DFT results

gaseous HfF(NH2), name: amidofluorohafnium
functional: ωB97X-D3(BJ)
interatomic distance d(Hf-F): 1.901 angstrom
interatomic distance d(Hf-N): 1.994 angstrom
θ(F–Hf–N): 128 deg